I6InSrTl2 (R3, rhombohedral) by r2SCAN+rVV10 => minimum indium–iodine bond distance d_min 3.08 angstrom, minimum strontium–iodine bond distance d_min 3.23 angstrom, minimum thallium–iodine bond distance d_min 3.45 angstrom